DFT results

* In₄B₄As₃Sb₅ [Pmm2], uniaxially strained by -1.5% along [100]: r2SCAN largest Sb–ligand distance in the first coordination shell 2.361 Å, strain averaged over the two transverse directions 0.444 %
* Au₂PbPSb [Amm2], uniaxially strained by +1.2% along [010]: PBEsol largest Sb–ligand distance in the first coordination shell 2.569 Å, strain averaged over the two transverse directions -0.162 %
* GaAlPSb [Pmm2], +1% (010) biaxial strain: PBEsol largest Sb–ligand distance in the first coordination shell 2.628 Å, perpendicular strain ε⊥ along the (010) normal -0.561 %
* SbSI [Pnma], uniaxially strained by +1.5% along [001]: PBE+D3(BJ) largest Sb–ligand distance in the first coordination shell 2.686 Å, strain averaged over the two transverse directions -0.312 %
* BaSrSb₄O₁₂ [P2/m], uniaxially strained by +0.75% along [100]: PBEsol largest Sb–ligand distance in the first coordination shell 2.025 Å, strain averaged over the two transverse directions -0.270 %
* YScSb₄ [Amm2]: PBE largest Sb–ligand distance in the first coordination shell 3.790 Å
* Al3AsSb2 [Imm2]: LDA largest Sb–ligand distance in the first coordination shell 2.653 Å
* AlSb [Cmcm], uniaxially strained by +1.5% along [010]: PBEsol largest Sb–ligand distance in the first coordination shell 2.844 Å, strain averaged over the two transverse directions -0.321 %